Calculated properties

[DFT (r2SCAN)] Ca4AuGa (space group C2/c): bare conduction-electron plasma energy Ep = 2.58 eV, minimum unscreened plasma energy over polarizations = 2.22 eV, lowest plasmon energy = 10.32 eV, −ε′/ε″ (633 nm) = 0.84, absorptance averaged over the solar spectrum in the opaque limit = 35 %, visible light transmittance of a 10 nm film = 44 %
[r²SCAN+U] K2Na4Fe2O5 (space group P4_2/mnm): K 3p orbital occupancy per atom = 6.0, occupied K 3p band centre relative to the VBM = -14.01 eV, Fe 3d orbital occupancy per atom = 6.1, occupied Fe 3d band centre relative to the VBM = -3.21 eV, O 2p orbital occupancy per atom = 5.3, occupied O 2p band centre relative to the VBM = -2.14 eV
[DFT (r2SCAN)] GdO(OH) (space group P2_1/m): hole effective mass along a = 1.4 m_0, hole effective mass along b = 1.7 m_0, hole effective mass mh* normal to the (001) plane = 12 m_0
[DFT (r2SCAN)] Li2InGaO4 (space group P2/m): electron density-of-states effective mass = 0.38 m_0, effective density of states in the conduction band at room temperature = 6e+18 per cm³, energy offset of the second conduction band from the first = 2.99 eV, hole effective mass = 2.0 m_0, valence-band density-of-states effective mass = 4.7 m_0, effective valence band density of states (300 K) = 2.5e+20 per cm³